First-principles data

Mg8Au3Bi2 [Cmmm] by DFT (r2SCAN) => permittivity at 633 nm (ε1) 0.71, permittivity at 633 nm (ε2) 21
orthorhombic FePd₄Cu [Cmmm, No. 65] by DFT (r2SCAN) => permittivity at 633 nm (ε1) -14, permittivity at 633 nm (ε2) 23
Mg4IrAg2 [R-3m] by DFT (r2SCAN) => permittivity at 633 nm (ε1) -3.5, permittivity at 633 nm (ε2) 23
Ni3Cu [Cmmm] by DFT (r2SCAN) => permittivity at 633 nm (ε1) -12, permittivity at 633 nm (ε2) 17
tetragonal HfZrZnAl [I4̄m2, No. 119] by DFT (r2SCAN) => permittivity at 633 nm (ε1) -0.16, permittivity at 633 nm (ε2) 18
tetragonal Ni₅S₄ [I4̄2m, No. 121] by DFT (r2SCAN) => permittivity at 633 nm (ε1) -5.6, permittivity at 633 nm (ε2) 9.7
orthorhombic Sc₂CuB₆ [Pbam, No. 55] by DFT (r2SCAN) => permittivity at 633 nm (ε1) 3.7, permittivity at 633 nm (ε2) 13
orthorhombic SrMg₂Al [Cmcm, No. 63] by DFT (r2SCAN) => permittivity at 633 nm (ε1) -14, permittivity at 633 nm (ε2) 28